Computed values

According to DFT (PBEsol), a thin film exposing the (100) face of CoIr₃ (approximately 8 Å thick) has a work function of 5.42 eV.
According to DFT (PBEsol), a (110)-oriented surface of cubic InZnScMg in F4̄3m, #216 (slab thickness = 21.6 Å) has a work function of 4.17 eV.
At the r2SCAN+SOC level, a (001)-oriented surface of tetragonal Ti₅Se₄ in I4/m, #87 (slab thickness = 6.9 Å) shows a work function of 3.79 eV.
According to rVV10, an isolated sheet of trigonal GaInSeTe in P3m1, #156 (3 monolayers) (remark: doubtful) has a work function of 5.48 eV.
According to DFT (r2SCAN), the (010) surface of Sc3GeTe2 in C2/c (18.1 Å film) has a work function of 3.58 eV.
According to DFT (PBEsol), a (100)-oriented surface of tetragonal AlNiScN in P4/nmm, #129 (slab thickness = 6.6 Å) has a work function of 3.68 eV.
According to DFT (PBEsol), the (100) surface of Hf4NiGe in I422 (6.5 Å film) has a work function of 3.25 eV.
At the DFT (PBEsol) level, the (110) surface of Pt4Pd5Zn4 in I4/m (20.5 Å film) shows a work function of 5.03 eV.
At the DFT (r2SCAN) level, a (110)-oriented surface of tetragonal Ni₃CoSc₄ in P4/mmm, #123 (slab thickness = 6.6 Å) (remark: doubtful) shows a work function of 3.75 eV.
At the DFT (r2SCAN) level, a (001) film of Au5Cu4 (about 7 Å thick, with Zn for the outermost Au) shows a work function of 4.16 eV.
At the HISS+SOC level, the (100) surface of Zr2PtSi2 in P4/mbm (12.7 Å film) shows a work function of 3.48 eV.
According to DFT (PBEsol), a thin film exposing the (101̄1) face of Co₅Te₆ (approximately 11 Å thick) has a work function of 4.57 eV.
At the DFT (r2SCAN) level, a (001)-oriented surface of orthorhombic InAg₅Au₆ in Immm, #71 (slab thickness = 18.2 Å) shows a work function of 4.54 eV.
At the r2SCAN+D3(BJ) level, a (112̄0)-oriented surface of rhombohedral PdTi₂N in R3̄m, #166 (slab thickness = 8.8 Å) shows a work function of 3.44 eV.
At the r2SCAN+D3(BJ) level, a (110)-oriented surface of tetragonal SnAg₄Sb in P4/mmm, #123 (slab thickness = 10.5 Å) shows a work function of 4.39 eV.
According to optB88-vdW, a (0001) film of Sc4Pd2Ag (about 15 Å thick (on the ordered crystal's own axes), with Lu for the outermost Sc) has a work function of 2.53 eV.
At the r2SCAN+SOC level, a (110)-oriented surface of Heusler SnCuRh₂ in Fm3̄m, #225 (slab thickness = 8.7 Å) shows a work function of 4.71 eV.
At the hybrid DFT (HSE06) level, a (101̄0)-oriented surface of hexagonal In₃Ir₂Sc₃ in P6̄2m, #189 (slab thickness = 19.2 Å) shows a work function of 3.51 eV.
At the DFT (LDA) level, a (110)-oriented surface of tetragonal Al₂Ag₅ in I4/mmm, #139 (slab thickness = 4.3 Å) shows a work function of 4.47 eV.
At the DFT (PBEsol) level, a (100)-oriented surface of monoclinic Cu₃NiPt₂ in C2/m, #12 (slab thickness = 15.6 Å) shows a work function of 4.99 eV.
According to EV93, a thin film exposing the (001) face of IrTiSc (thickness ≈ 8 Å, indices referred to the ordered cell, La substituted for the outermost Sc) (remark: doubtful) has a work function of 2.20 eV.
At the DFT (PBEsol) level, a thin film exposing the (112̄0) face of VWZr₂C₄ (approximately 8 Å thick) shows a work function of 3.67 eV.
At the vdW-DF-cx level, a neutral Se vacancy (site 3 of 3) in a sheet of Zr2Se3Te (24-atom cell) (remark: doubtful) shows a work function of 4.80 eV.
According to hybrid DFT (HSE06), a (110)-oriented surface of cubic IrV₃ in Fm3̄m, #225 (slab thickness = 8.4 Å) has a work function of 4.83 eV.